| crystal | system | method | remark | scatter (1σ) of the core-level O 1s binding-energy shift (over 37 sites) [eV] |
|---|---|---|---|---|
| amorphous InGaZnO4 of low density (5.53 g/cm³) | hydroxyl's O at interstitial H (charge +1) | r²SCAN ΔSCF | a learned potential made the glass; some sites aren't minima in HSE06; some sites include a lasting rearrangement of the glass | 0.44 |